First-principles data

According to r2SCAN meta-GGA, an O atom (bonded to 3 In and 1 Zn; 2.66 Å from the defect) at interstitial H (charge -1; as H on metal; nearest metals Zn at 1.7 Å, In at 1.9 Å, Zn at 2.6 Å, Zn at 3.4 Å and Ga at 3.4 Å) in non-crystalline InGaZnO4 (remark: not checked against measurements; a learned potential made the glass; usually not the lowest form at this charge; without the cell's charged background, about 0.2 eV higher per unit of positive charge; with the core hole its sign may differ) has an initial-state ΔBE(O 1s) vs. the O mean in the defect-free film of 0.13 eV and an initial-state chemical shift of the O 1s XPS binding energy from the same atom's defect-free value of 0.04 eV.